First-principles data

HSE06+SOC predicts that the MgSe0.625S0.375/MgTe0.0625Se0.9375 heterojunction grown on InP(001) has a conduction band offset (MgTe0.0625Se0.9375 relative to MgSe0.625S0.375) of -0.039 eV, a valence band offset (MgSe0.625S0.375 relative to MgTe0.0625Se0.9375) of -0.464 eV, a calculated E_g(MgSe0.625S0.375) of 3.686 eV and a calculated E_g(MgTe0.0625Se0.9375) of 3.183 eV.
HSE06+SOC gives the InP/GaSb0.75As0.25 heterojunction grown on InP(001) a conduction band offset (GaSb0.75As0.25 relative to InP) of 0.303 eV, a valence band offset (InP relative to GaSb0.75As0.25) of -1.053 eV, a calculated E_g(InP) of 1.384 eV and a calculated E_g(GaSb0.75As0.25) of 0.634 eV.
HSE06+SOC predicts that the Ge/Ge0.5Si0.5 heterojunction grown on Si0.25Ge0.75(001) has a conduction band offset (Ge0.5Si0.5 relative to Ge) of -0.293 eV, a valence band offset (Ge relative to Ge0.5Si0.5) of 0.415 eV, a calculated E_g(Ge) of 0.704 eV and a calculated E_g(Ge0.5Si0.5) of 0.826 eV.
HSE06+SOC gives the ZnTe/Cd0.125Mg0.875S0.4375Te0.5625 heterojunction grown on ZnTe(001) a conduction band offset (Cd0.125Mg0.875S0.4375Te0.5625 relative to ZnTe) of -0.110 eV, a valence band offset (ZnTe relative to Cd0.125Mg0.875S0.4375Te0.5625) of 0.774 eV, a calculated E_g(ZnTe) of 1.989 eV and a calculated E_g(Cd0.125Mg0.875S0.4375Te0.5625) of 2.653 eV.
a dielectric-dependent hybrid+SOC predicts that the β-Ga1.5Al0.5O3/β-Al1.5In0.25Ga0.25O3 heterojunction grown on β-Ga2O3(001) has a conduction band offset (β-Al1.5In0.25Ga0.25O3 relative to β-Ga1.5Al0.5O3) of 0.520 eV, a calculated E_g(β-Ga1.5Al0.5O3) of 5.391 eV and a calculated E_g(β-Al1.5In0.25Ga0.25O3) of 6.210 eV.
HSE06+SOC gives the ZnSe/Hg0.3125Zn0.6875S0.5625Se0.4375 heterojunction grown on GaAs(110) a conduction band offset (Hg0.3125Zn0.6875S0.5625Se0.4375 relative to ZnSe) of -0.668 eV, a valence band offset (ZnSe relative to Hg0.3125Zn0.6875S0.5625Se0.4375) of 0.004 eV, a calculated E_g(ZnSe) of 2.318 eV and a calculated E_g(Hg0.3125Zn0.6875S0.5625Se0.4375) of 1.654 eV.
HSE06+SOC gives the InSb0.625As0.375/Al0.375In0.625Sb heterojunction grown on InSb0.625As0.375(001) (remark: a layer has next to no gap) a conduction band offset (Al0.375In0.625Sb relative to InSb0.625As0.375) of 0.805 eV, a valence band offset (InSb0.625As0.375 relative to Al0.375In0.625Sb) of -0.007 eV, a calculated E_g(InSb0.625As0.375) of -0.027 eV and a calculated E_g(Al0.375In0.625Sb) of 0.772 eV.
HSE06+SOC gives the Ge0.46875Si0.53125/Ge heterojunction grown on Si0.5Ge0.5(001) a conduction band offset (Ge relative to Ge0.46875Si0.53125) of 0.270 eV, a valence band offset (Ge0.46875Si0.53125 relative to Ge) of -0.545 eV, a calculated E_g(Ge0.46875Si0.53125) of 0.955 eV and a calculated E_g(Ge) of 0.681 eV.
HSE06+SOC gives the AlSb0.5As0.5/Al0.1875In0.8125As heterojunction grown on InP(001) a conduction band offset (Al0.1875In0.8125As relative to AlSb0.5As0.5) of -0.821 eV, a valence band offset (AlSb0.5As0.5 relative to Al0.1875In0.8125As) of 0.006 eV, a calculated E_g(AlSb0.5As0.5) of 1.566 eV and a calculated E_g(Al0.1875In0.8125As) of 0.751 eV.
a dielectric-dependent hybrid+SOC gives the β-Ga1.75In0.25O3/β-Ga1.25Al0.75O3 heterojunction grown on β-Ga2O3(001) a conduction band offset (β-Ga1.25Al0.75O3 relative to β-Ga1.75In0.25O3) of 0.815 eV, a calculated E_g(β-Ga1.75In0.25O3) of 4.863 eV and a calculated E_g(β-Ga1.25Al0.75O3) of 5.714 eV.
HSE06+SOC predicts that the GaSb0.0625As0.9375/Ge heterojunction grown on Ge(110) (remark: this method failed a lab check: barrier for electrons) has a conduction band offset (Ge relative to GaSb0.0625As0.9375) of 0.032 eV.
HSE06+SOC gives the Hg0.125Cd0.875S0.25Se0.75/CdTe0.5625S0.4375 heterojunction grown on ZnTe(001) a conduction band offset (CdTe0.5625S0.4375 relative to Hg0.125Cd0.875S0.25Se0.75) of 0.447 eV, a valence band offset (Hg0.125Cd0.875S0.25Se0.75 relative to CdTe0.5625S0.4375) of -0.501 eV, a calculated E_g(Hg0.125Cd0.875S0.25Se0.75) of 1.254 eV and a calculated E_g(CdTe0.5625S0.4375) of 1.200 eV.
HSE06+SOC predicts that the Al0.75Ga0.25As0.1875Sb0.8125/Al0.5625Ga0.4375As0.125Sb0.875 heterojunction grown on GaSb(110) has a conduction band offset (Al0.5625Ga0.4375As0.125Sb0.875 relative to Al0.75Ga0.25As0.1875Sb0.8125) of -0.059 eV, a valence band offset (Al0.75Ga0.25As0.1875Sb0.8125 relative to Al0.5625Ga0.4375As0.125Sb0.875) of -0.120 eV, a calculated E_g(Al0.75Ga0.25As0.1875Sb0.8125) of 1.411 eV and a calculated E_g(Al0.5625Ga0.4375As0.125Sb0.875) of 1.233 eV.
HSE06+SOC gives the Ga0.25In0.75As/In0.6875Ga0.3125As0.875P0.125 heterojunction grown on InP(001) a conduction band offset (In0.6875Ga0.3125As0.875P0.125 relative to Ga0.25In0.75As) of 0.074 eV, a valence band offset (Ga0.25In0.75As relative to In0.6875Ga0.3125As0.875P0.125) of 0.072 eV, a calculated E_g(Ga0.25In0.75As) of 0.448 eV and a calculated E_g(In0.6875Ga0.3125As0.875P0.125) of 0.594 eV.
a dielectric-dependent hybrid+SOC predicts that the β-Ga1.5Al0.5O3/β-Ga0.5Al1.5O3 heterojunction grown on β-Ga1.5Al0.5O3(−201) has a conduction band offset (β-Ga0.5Al1.5O3 relative to β-Ga1.5Al0.5O3) of 0.887 eV, a calculated E_g(β-Ga1.5Al0.5O3) of 5.554 eV and a calculated E_g(β-Ga0.5Al1.5O3) of 6.791 eV.
HSE06+SOC predicts that the Ga0.4375Al0.5625N/Al0.875In0.125N heterojunction grown on Al0.5Ga0.5N(10−10) has a conduction band offset (Al0.875In0.125N relative to Ga0.4375Al0.5625N) of -0.099 eV, a calculated E_g(Ga0.4375Al0.5625N) of 4.458 eV and a calculated E_g(Al0.875In0.125N) of 4.422 eV.
HSE06+SOC predicts that the Ge0.3125Si0.6875/Ge0.125Si0.875 heterojunction grown on Si0.75Ge0.25(001) has a conduction band offset (Ge0.125Si0.875 relative to Ge0.3125Si0.6875) of -0.154 eV, a valence band offset (Ge0.3125Si0.6875 relative to Ge0.125Si0.875) of 0.142 eV, a calculated E_g(Ge0.3125Si0.6875) of 1.009 eV and a calculated E_g(Ge0.125Si0.875) of 0.997 eV.
HSE06+SOC gives In0.8125Al0.1875As/GaAs0.4375Sb0.5625 on InP(001) a conduction band offset (GaAs0.4375Sb0.5625 relative to In0.8125Al0.1875As) of 0.416 eV, a valence band offset (In0.8125Al0.1875As relative to GaAs0.4375Sb0.5625) of -0.475 eV, a calculated E_g(In0.8125Al0.1875As) of 0.751 eV and a calculated E_g(GaAs0.4375Sb0.5625) of 0.693 eV.
a dielectric-dependent hybrid+SOC predicts that β-Al1.5In0.25Ga0.25O3/β-Al1.25In0.25Ga0.5O3 on β-Ga2O3(010) has a conduction band offset (β-Al1.25In0.25Ga0.5O3 relative to β-Al1.5In0.25Ga0.25O3) of -0.210 eV, a calculated E_g(β-Al1.5In0.25Ga0.25O3) of 6.176 eV and a calculated E_g(β-Al1.25In0.25Ga0.5O3) of 5.919 eV.
HSE06+SOC predicts that the MgSe0.0625S0.9375/ZnTe0.1875Se0.8125 heterojunction grown on ZnSe(001) has a conduction band offset (ZnTe0.1875Se0.8125 relative to MgSe0.0625S0.9375) of -0.453 eV, a valence band offset (MgSe0.0625S0.9375 relative to ZnTe0.1875Se0.8125) of -1.889 eV, a calculated E_g(MgSe0.0625S0.9375) of 4.347 eV and a calculated E_g(ZnTe0.1875Se0.8125) of 2.005 eV.
HSE06+SOC gives the Ge/Zn0.6875Mg0.3125S0.3125Se0.6875 heterojunction grown on GaAs(110) (remark: this method failed a lab check: barrier for electrons) a conduction band offset (Zn0.6875Mg0.3125S0.3125Se0.6875 relative to Ge) of 0.119 eV.
a dielectric-dependent hybrid+SOC predicts that NaNbO3/BaTiO3 on KTaO3(001) (remark: this method failed a lab check: barrier for electrons) has a conduction band offset (BaTiO3 relative to NaNbO3) of 0.125 eV.
HSE06+SOC predicts that the Ga0.5625In0.4375As/GaAs heterojunction grown on GaAs(001) has a conduction band offset (GaAs relative to Ga0.5625In0.4375As) of 0.357 eV, a valence band offset (Ga0.5625In0.4375As relative to GaAs) of 0.163 eV, a calculated E_g(Ga0.5625In0.4375As) of 0.784 eV and a calculated E_g(GaAs) of 1.304 eV.
a dielectric-dependent hybrid+SOC predicts that the Ca0.5Pb0.5Zr0.75Sn0.25O3/Sr0.5Ba0.5TiO3 heterojunction grown on Ca0.5Pb0.5Zr0.75Sn0.25O3(001) (remark: this method failed a lab check: barrier for electrons) has a conduction band offset (Sr0.5Ba0.5TiO3 relative to Ca0.5Pb0.5Zr0.75Sn0.25O3) of -1.810 eV.